compound  symmetry  case  method  remark  result
C_O with added H near the a-SiO2/a-InGaZnO4 interface  -  1.2 Å into the amorphous SiO2 from interface 1  hybrid DFT (HSE06)  one site in one model; one charge is only metastable; the passivant doesn't stay bonded at the defect; a nearby site is lower; a lower state of another sort isn't counted; includes a wider rearrangement of the stack; an unsure charge correction; its depth differs with its charge; this method missed its lab check  (+3/+2) charge transition level above the VBM of amorphous InGaZnO4 3.44 eV
WF6 adsorbate on a clean ZrN(100) substrate  -  coverage 0.73 per nm², intact  vdW-DF2  -  shortest F(adsorbate)-Zr(surface) bond length 2.17 Å
4H-silicon carbide  -  Mg–Si complex (Mg_{Si}–Si_{C}), 4H polytype, charge +3, spin 1/2, on the quasi-cubic site of C and the quasi-cubic site of Si, about Cs symmetry, nucleus: Si with 3 C at 1.86 to 1.89 Å, 3.25 Å from the atom with the most spin  DD-PBE0 on HSE06 geometries  the isotropic part lacks core polarization  ²⁹Si isotropic hf coupling (A_xx + A_yy + A_zz)/3 30.6 MHz; ²⁹Si anisotropic hyperfine parameter b (with A∥ = a + 2b) 6.15 MHz
zinc-blende InP  F-43m  Os on In's site, in its lowest form at each charge  DD-r²SCAN  -  diagonal component of the isotropic elastic dipole tensor, P_11 = P_22 = P_33 (charge state +1, E_F at VBM, positive for lattice expansion) -6.5 eV